Simulation summary

Compound  Space group  Case  Method  Remark  Result
BaSr2Au6  -  (10-10) film, about 7 Å thick ({11-20} on the underlying hexagonal axes), with Pt for the outermost Au  HSE06 hybrid DFT  -  DOS within ~0.2 eV of E_F 0.244 states/eV per atom
(100)-oriented Co2NiAg surface  I4/mmm, #139  thickness t = 5.4 Å  HSE06 hybrid DFT  -  DOS within ~0.2 eV of E_F 0.211 states/eV per atom; degree of spin polarisation around E_F 2.80 %; largest atomic spin magnetic moment 2.252 Bohr magnetons
CaY3  -  (0001) surface slab, approximately 11 Å in thickness, {0001}-oriented in the parent hexagonal frame, magnesium in place of the outermost calcium  SG4  -  DOS within ~0.2 eV of E_F 2.408 states/eV per atom
(100)-oriented La2PtGa surface  P21/m, #11  thickness t = 5.7 Å  r2SCAN meta-GGA  -  DOS within ~0.2 eV of E_F 0.955 states/eV per atom
Y3Cu  P4/mmm, #123  -  r2SCAN+SOC  -  DOS within ~0.2 eV of E_F 1.406 states/eV per atom; avg. Fermi velocity v_F 2.385 10⁵ m/s
MoVTe4  Cm, #8  2D slab, layer count 3  HSE06+D3(BJ)  -  DOS within ~0.2 eV of E_F 0.323 states/eV per atom
InCrO2  R-3m, #166  -  DFT-LDA  doubtful  DOS within ~0.2 eV of E_F 0.263 states/eV per atom
(100)-oriented TiNiGe2 surface  P4/nmm, #129  thickness t = 7.4 Å  HSE03  -  DOS within ~0.2 eV of E_F 0.643 states/eV per atom